Computed values

compound & space group & theory & θD^el [K] \\
\hline
Y6CuSe3S2 & C2/m & GGA-PBEsol & 340.3 \\
Rb2Li4Ac2Bi3Sb & #8 & HSE & 181.8 \\